Computed values

When the (11$\bar{2}$2) surface plane of MgAu$_8$ (space group P$\bar{6}$2m, hexagonal) is calculated with r2SCAN, the surface energy σ is 0.91 J/m².
When scheelite-type PbWO$_4$ is calculated with a calculation of effective masses (r²SCAN on HSE06+D3's structure, without spin-orbit coupling), the smallest principal effective mass of holes is 1.25 m_e, the highest hole effective mass in any crystal direction is 3.75 m_e, the VB1–VB2 splitting at the VBM is 0.59 eV, the smallest splitting between the lowest and next conduction bands near the conduction band minimum is 0.39 eV and the minimum energy spacing between the highest and second-highest valence bands near the band edge is 0.17 eV.